Calculated properties

crystal & symmetry & system & method & average outward displacement of the defect's nearest neighbors [angstrom] & maximum change in position of a host atom [angstrom] \\
\hline
MgHf2O5 & Cmc21 & neutral O vacancy (site 3 of 5), 32-atom cell & hybrid DFT (HSE06) & -0.013 & 0.055 \\
RhPd3 & Pm-3m & neutral Pd vacancy, 32-atom cell & DFT (r2SCAN) & -0.051 & 0.083 \\
Mg$_2$NiCu$_3$ & R$\bar{3}$m & neutral Ni antisite on the Cu site (Ni$_{\mathrm{Cu}}$), simulation box of 24 atoms & DFT (r2SCAN) & -0.011 & 0.026 \\
Hf$_8$C$_2$N$_3$ & C2/m & neutral Hf vacancy (V$_{\mathrm{Hf}}$) (next to 2 C and 2 N), simulation box of 26 atoms & DFT (r2SCAN) & 0.048 & 0.100 \\
NbMo15 & Pm-3m & neutral Nb-on-Mo antisite (site 4 of 4), 32-atom cell & DFT (r2SCAN) & 0.021 & 0.024 \\
Ca3LaZn8 & P3 & neutral Ca vacancy (next to 3 Ca, 1 La and 12 Zn), 36-atom cell & DFT (r2SCAN) & -0.007 & 0.446 \\
Y3Rh3In2 & P63/mcm & neutral Y vacancy, 32-atom cell & DFT (r2SCAN) & -0.027 & 0.131 \\
RbCaCl$_3$ (rubidium calcium chloride) & R3c & neutral Ca vacancy (V$_{\mathrm{Ca}}$), simulation box of 40 atoms & DFT (r2SCAN) & -0.102 & 0.445 \\